bare germanium (001) wafer surface, 2×1 reconstructed, reaction 2 As (top layer) → As2(g) + a dimer vacancy (desorption of a group V dimer) at the two atoms of one dimer (bare As and bare As), cell cross-section 2.56 nm² parallel to the surface
functional: rev-vdW-DF2//r2SCAN+rVV10
remark: not checked against measurements; no saddle was found
activation barrier: 4.00 eV

isolated Au atom on substrate-free 1T-PtSe2 single layer with a cross-layer Se vacancy pair on nearest-neighbour top and bottom sites
functional: r2SCAN+rVV10
remark: this method missed its lab check
binding energy (at its deepest site, against the free atom, positive if bound): 4.11 eV
energy relative to the free atom (at the transition state for passing through): -2.17 eV
energy relative to bulk Au (at its deepest site): -0.29 eV
energy relative to bulk Au (at the transition state for passing through): 1.64 eV
energy relative to an adatom on the pristine sheet (at its deepest site): -2.57 eV
energy relative to an adatom on the pristine sheet (at the transition state for passing through): -0.64 eV

F-loss channel forming WCl2⁻ in DEA to gaseous WFCl2
functional: PBE0-D3(BJ)//ωB97X-D3(BJ)
remark: not checked against measurements; a ground state's spin is unsure
thermochemical threshold energy at 0 K: 3.84 eV

gaseous NiCl2(NCMe), name: (acetonitrile)dichloronickel
functional: B2GP-PLYP-D3(BJ)//ωB97X-D3(BJ)
remark: not checked against measurements; an electronic state is unsure
vertical ionization energy: 10.10 eV

cubic C (Fd-3m), substitutional Pd, q = +1, S = 1/2, n_def = 1 × 10²⁰ cm⁻³, no scattering by free electrons or holes
functional: PBEsol (partly with r2SCAN force constants) + T-matrix and Boltzmann transport
remark: the same calculation in r2SCAN missed its lab check on dopants that give free carriers; leaves out scattering by the defect's spin or reorientation; rough, as its spin state depends on the k-points
mean phonon-defect scattering rate (4 THz): 960 ns⁻¹
mean phonon-defect scattering rate (6 THz): 360 ns⁻¹
mean phonon-defect scattering rate (8 THz): 57 ns⁻¹
mean phonon-defect scattering rate (12 THz): 130 ns⁻¹
mean phonon-defect scattering rate (16 THz): 150 ns⁻¹
mean phonon-defect scattering rate (24 THz): 120 ns⁻¹

amorphous SiO2 dried to 1.4 free OH per nm², with strained Si atoms exposed, reaction O-H* + AsH3 → O-AsH2* + H2, cell footprint 1.45 nm²
functional: HSE06-D3(BJ)//r2SCAN+rVV10
remark: not checked against measurements; one patch of a glass that a learned potential made; the slab has a lower form
reaction energy (from the separated reactants to the adsorbed products): 0.18 eV
reaction energy (from the separated reactants to the separated products): 0.23 eV
desorption energy of the gaseous product: 0.05 eV

pristine Mo(110), MoOCl4 adsorbed on a full inhibitor layer of butanal (bound by butanal → C4H7O* + ½ H2; 5.9 per nm²), less one molecule per cell,, cell footprint 1.54 nm²
functional: r2SCAN+rVV10
remark: not checked against measurements; it binds more strongly between the inhibitors; the adsorbed precursor is ionized, so this holds only at about one per cell
molecular adsorption energy (negative if bound): -1.94 eV

the gas-phase ligand exchange WCl6 + SiH(CH3)3 → WHCl5 + SiCl(CH3)3
functional: transition-state theory with Eckart tunneling on PBE0-D3(BJ)//ωB97X-D3(BJ)
remark: not checked against measurements; part of the path wasn't followed, so the barrier may be higher
log10 of the rate constant in cm³ molecule⁻¹ s⁻¹ (100 °C, high-pressure limit): -22.0
log10 of the rate constant in cm³ molecule⁻¹ s⁻¹ (200 °C, high-pressure limit): -20.4
log10 of the rate constant in cm³ molecule⁻¹ s⁻¹ (300 °C, high-pressure limit): -19.3
log10 of the rate constant in cm³ molecule⁻¹ s⁻¹ (400 °C, high-pressure limit): -18.5

amorphous InGaZnO4 with 6.9 OH per nm², surface Ga atom (bonded to 4 O, and to N of the adsorbate; 0.8 Å below the adsorbate-free surface's top heavy atom) beside intact adsorbed Ti(NMe2)4, coverage 0.86 per nm²
functional: r2SCAN+rVV10
remark: one small patch, and a learned potential made the glass; the surface is metastable, as it has a lower form
shortest bond length Ga-O: 1.86 Å
longest bond length Ga-O: 1.98 Å
bond length Ga-N (to the adsorbate): 1.99 Å

the gas-phase dissociative ionization e⁻ + BCl2(NH3) → BCl2⁺ + NH3 + 2 e⁻
functional: r2SCAN-D4//ωB97X-D3(BJ)
remark: not checked against measurements
thermochemical threshold energy at 0 K: 8.58 eV

2-atom Rh cluster on TiN(111), with a full layer of O in the places of the next N, and H on one O in three, unreacted with the surface
functional: r2SCAN+rVV10
remark: this method missed its lab check; rests on an intact structure that is metastable against reacting with the surface; an idealized termination
energy of the heaped or upright form less the flat-lying form: 0.30 eV

cubic zirconium nitride ZrN (Fm-3m), fully relaxed (111)[11-2] shear deformation
functional: r2SCAN
strain energy (at 1.4% shear strain): 1.3 meV/atom
strain energy (at 3.5% shear strain): 8.0 meV/atom
strain energy (at 7% shear strain): 32.4 meV/atom
strain energy (at 10.5% shear strain): 72.6 meV/atom
strain energy (at 14% shear strain): 127.4 meV/atom
strain energy (at 17.5% shear strain): 194.6 meV/atom

anatase (O2Ti), Ti vacancy, 0 charge state, S = 1, near-C1 symmetry
functional: PBEsol on HSE06 geometries
remark: such values missed their lab check; the state is in doubt; not corrected for spin contamination; values under 150 MHz may be the supercell's
zero-field splitting D (spin-spin part only): 48123 MHz
size of the zero-field splitting E (spin-spin part only): 100 MHz

gas-phase dissociation SiF3(NHtBu) → SiF3 + NHtBu
functional: PBE0-D3(BJ)//ωB97X-D3(BJ)
remark: not checked against measurements
bond dissociation energy at 0 K: 4.68 eV

an O vacancy with added Se near the interface of amorphous Al2O3 on amorphous InGaZnO4, 0.6 Å into the amorphous Al2O3 from interface 1
functional: HISS
remark: one site in one model; a metastable level in HSE06; includes a wider rearrangement of the stack; the same calculation in HSE06 missed its lab check
transition level above valence band of amorphous InGaZnO4 (+3/+2): 1.48 eV
transition level above valence band of amorphous InGaZnO4 (+2/+1): 3.32 eV
transition level above valence band of amorphous InGaZnO4 (+1/0): 2.32 eV

elementary step Al(CH3)3I* + ScI2* → Al(CH3)2I* + Sc(CH3)I2* on Al/Sc-terminated Al3Sc(111)
functional: harmonic transition-state theory on optB88-vdW//rev-vdW-DF2
remark: the same calculation in rev-vdW-DF2 missed its lab check on barriers; an adsorbate has partly split; the saddle is only one stage's, and another may be higher; DFT didn't follow the whole path
log10 of the forward rate constant in s⁻¹ (200 °C, per site at unit coverages): 10.8
log10 of the forward rate constant in s⁻¹ (300 °C, per site at unit coverages): 11.1
log10 of the forward rate constant in s⁻¹ (400 °C, per site at unit coverages): 11.4

the gas-phase oxidative addition WCp2 + SiH4 → WH(SiH3)Cp2
functional: transition-state theory with Eckart tunneling on ωB97M-V//ωB97X-D3(BJ)
remark: this method missed its lab check on rates; spin-contaminated; needs a change of spin, so may be far slower; may be far slower at low pressure; strong spin-orbit coupling is left out
log10 of the reaction probability per collision (100 °C, singlet path, high-pressure limit): -8.4
log10 of the reaction probability per collision (200 °C, singlet path, high-pressure limit): -7.5
log10 of the reaction probability per collision (300 °C, singlet path, high-pressure limit): -6.8
log10 of the reaction probability per collision (400 °C, singlet path, high-pressure limit): -6.3

hexagonal titanium boride TiB2 (P6/mmm), substitutional W impurity at the Ti site
functional: optB86b-vdW on r2SCAN geometries
remark: not checked against measurements; may not be converged with the cell's size
solution energy (against bulk W and bulk Ti): 2.11 eV

adsorbate-free Si(100) with buckled Si-Si dimers in a p(2×2) arrangement, C atom (in C2H6N; bonded to 3 H and N; one of 2 alike) of the adsorbed product of the step SiMe3(NMe2) → SiMe3* + NMe2*, at a coverage of 0.85/nm²
functional: r2SCAN ΔSCF on r2SCAN+rVV10 geometries
remark: not checked against measurements; the product may have lower forms
core-level C 1s binding-energy shift (relative to C bonded to 3 H and N in gaseous SiMe3(NMe2)): -0.92 eV
initial-state part of the C 1s shift (relative to C bonded to 3 H and N in gaseous SiMe3(NMe2)): 0.85 eV
final-state (screening) part of the C 1s shift (relative to C bonded to 3 H and N in gaseous SiMe3(NMe2)): -1.77 eV

SiH2N(C(CH3)(NCH(CH3)2))(CH(CH3)2)* → iPr-amd* + SiH2* on the Si-terminated NiSi2(111) surface, iPr-amd: N,N'-diisopropylacetamidinate
functional: RPBE//rev-vdW-DF2
activation barrier from the adsorbed reactant: 0.63 eV

surface-bound SiHCH3 on (210)-oriented TiSi (silicon termination, axial lengths b < c < a)
functional: r2SCAN+rVV10//rev-vdW-DF2
remark: the same calculation in rev-vdW-DF2 missed its lab check
formation energy (against CH4(g), SiH4(g) and H2(g)): -0.43 eV

reaction AlCpCl2* → AlCl2* + (Cp)* on Al/Ir-terminated IrAl(110)
functional: r2SCAN+rVV10//rev-vdW-DF2
remark: this method puts whole depositions too far uphill
reaction energy (each species adsorbed separately): 0.32 eV

gaseous PdO(OH), name: hydroxooxopalladium
functional: ωB97M-V//ωB97X-D3(BJ)
ground-state spin multiplicity: 4

amorphous mixed oxide of indium, gallium and zinc in the atomic proportions 5:1:3, O atom (bonded to 4 In; 2.54 Å from the defect) at an O vacancy (charge +2; the missing O was bonded to 3 In and 1 Zn; nearest metals In at 2.3 Å, In at 2.3 Å, Zn at 2.6 Å, In at 2.6 Å and In at 3.7 Å)
functional: LAK on r2SCAN geometries
remark: such values missed their lab check; a learned potential made the glass
quadrupole coupling C_Q of ¹⁷O: 2.72 MHz

wurtzite Al0.75Sc0.25N with Ca on 8.33% of the cation sites and Hf on 8.33% of the cation sites, stress-free, one quasi-random Al28Sc12Hf4Ca4N48 cell
functional: HSE06
remark: the same calculation in r2SCAN+rVV10 missed its lab check
electromechanical coupling kt²: 22.8 %

substitutional Cl on Si sites at the (101) twin boundary of C54-TiSi2, one solute per 0.80 nm² of boundary, lattice parameters ordered a < b < c
functional: r2SCAN
remark: not checked against measurements; the host has moments that may be an artifact
Rice-Wang change in the work of separation per solute atom (negative if embrittling) (solute at its most stable site on either fracture surface): -3.86 eV
change in the work of separation per area (solute at its most stable site on either fracture surface): -0.77 J/m²
free-surface segregation energy from a substitutional site in bulk TiSi2 (negative if bound) (solute at its most stable site on either fracture surface): -3.81 eV

the aqueous cleavage of the Ge-S bond of GeH2(OH)-SGeH3 (a cluster model of GeS2) by acid hydrolysis with H3O⁺, 3 further explicit waters, etchant at 1 mol/L, direct path with no adduct
functional: ωB97M-V/SMD//B3LYP-D4
remark: this method missed its lab check; the change with temperature is unreliable; probably too high, as the hydronium must stay beside the bond
Gibbs energy barrier at 80 °C (largest rise from the reactants or any minimum reached first): 115.3 kJ/mol
log10 of the Eyring rate per bond in s⁻¹ (80 °C, 1 mol/L of etchant): -4.2
Gibbs energy barrier at 160 °C (largest rise from the reactants or any minimum reached first): 130.6 kJ/mol
log10 of the Eyring rate per bond in s⁻¹ (160 °C, 1 mol/L of etchant): -2.8

zinc-blende InP (F-43m), Ir on In's site, net spin 0 μB at charge +2 and 1 μB at charge +1
functional: r2SCAN + one-dimensional multiphonon theory with HSE06 coupling
remark: from an extrapolated curve; other routes probably dominate; such values missed their lab check badly, and real capture can be far faster
direct multiphonon capture cross-section at 300 K (electron capture at charge +2): 6.5e-24 cm²

Si DB with three O nearest neighbours near the interface of SiO2/4H-SiC, polar faces, 4.6 Å into the amorphous SiO2 from interface 1, the Si face, (0001), of 4H-SiC against SiO2, total charge 0, reaction: Si-H + H′2 → Si-H′ + HH′
functional: r2SCAN+rVV10
remark: one path at one site in one model; the same calculation in HSE06 missed its lab check
forward barrier: 2.81 eV
reverse barrier: 2.77 eV
reaction energy (final less initial state): 0.04 eV

amorphous ternary oxide containing indium and gallium in a mole ratio of 1 to 5, O atom (neighbours Ga at 1.88 Å (which has 4 O), Ga at 1.98 Å (5 O), Ga at 2.10 Å (5 O), Ga at 2.23 Å (6 O); H at 2.25 Å; 2.25 Å from the defect) at interstitial H (charge 0; as H on metal; nearest metals Ga at 2.1 Å, Ga at 2.2 Å, Ga at 2.9 Å, Ga at 2.9 Å and In at 3.1 Å)
functional: r2SCAN
remark: a learned potential made the glass; the structure isn't a minimum in HSE06; this form is never the stable one in HSE06
net s spin on the atom (in its PAW sphere): 0.004 electrons
net p spin on the atom (in its PAW sphere): 0.069 electrons

monoclinic (P21/c) HfO2, clamped to the polar phase's (011) plane at +2% biaxial strain, in its own lowest orientation
functional: LDA
remark: not checked against measurements
shortest edge of the pseudocubic cell: 4.853 Å
middle edge of the pseudocubic cell: 4.963 Å
longest edge of the pseudocubic cell: 5.286 Å

one Na atom on suspended single-layer 1H-WS2 containing one W vacancy, at the saddle point for penetration through the sheet
functional: r2SCAN+rVV10
distance from the sheet's mid-plane: 1.67 Å
Bader charge of Na: 0.83 e
Hirshfeld moment of Na: 0.01 μB
net spin moment: 1 μB
shortest Na-S distance: 2.38 Å
deformation energy of the sheet: 1.29 eV